lanthanum titanium tantalum oxide (LaTiTaO6) in P-31c / MACE-MPA-0 (machine-learned potential) / formation enthalpy -3.38 eV/atom
intermetallic AgAuSn2 in P4/mmm / r2SCAN+rVV10+SOC / formation enthalpy 0.13 eV/atom
Gd4P3Sb in Cmmm / PET-OMat-S (machine-learned potential) / formation enthalpy -1.46 eV/atom
In3AlAs3Bi in R3m / DFT-LDA / formation enthalpy -0.14 eV/atom
ZnSnPAs in I2_12_12_1 / DFT (PBEsol) / formation enthalpy -0.17 eV/atom
tungsten molybdenum boride (W2MoB2) in P4/mbm / r2SCAN meta-GGA / formation enthalpy -0.32 eV/atom
MnSF in P3m1 / rVV10 (remark: not the ground state) / formation enthalpy -1.36 eV/atom
In7N2P4As in R3m / OFR2 (remark: doubtful: it includes the strain energy of another functional's geometry) / formation enthalpy -0.12 eV/atom
rubidium magnesium antimonide (RbMg4Sb3) in P4/mmm / r2SCAN meta-GGA / formation enthalpy -0.61 eV/atom
LaScCN2O2 in P3m1 / SevenNet-l3i5 (machine-learned potential) / formation enthalpy -2.06 eV/atom
intermetallic TiRuNiAl in F-43m / DFT (PBEsol) / formation enthalpy -0.68 eV/atom
GaSiO3 in P-31m / PBEsol+D3(BJ) (remark: doubtful: it includes the strain energy of another functional's geometry) / formation enthalpy -2.39 eV/atom